Calculations on pristine a-InGaZnO$_{4}$ after substitution of S for 12.0 O/nm² (1.16 nm² cell) with r2SCAN+rVV10 (remark: a rebuilt layer, which a real surface needn't reach; from a provisional projection; one patch of a glass that a learned potential made; the slab may be too thin) yield a mean S-Ga ICOHP (added S bonded to 1 Ga, 1 In and 2 Zn, with at least one of those over 0.6 Å above it) of -4.83 eV, a mean S-Ga bond order ICOBI (added S bonded to 1 Ga, 1 In and 2 Zn, with at least one of those over 0.6 Å above it) of 0.67, a mean S-In ICOHP (added S bonded to 1 Ga, 1 In and 2 Zn, with at least one of those over 0.6 Å above it) of -2.79 eV, a mean S-In bond order ICOBI (added S bonded to 1 Ga, 1 In and 2 Zn, with at least one of those over 0.6 Å above it) of 0.41, a mean S-Zn ICOHP (added S bonded to 1 Ga, 1 In and 2 Zn, with at least one of those over 0.6 Å above it) of -1.76 eV and a mean S-Zn bond order ICOBI (added S bonded to 1 Ga, 1 In and 2 Zn, with at least one of those over 0.6 Å above it) of 0.28.